* monoclinic cesium gold copper telluride (Cs2AuCuTe2) in #12: HSE06 avg. NN distance at the Cs site (9 neighbors) 3.988 Å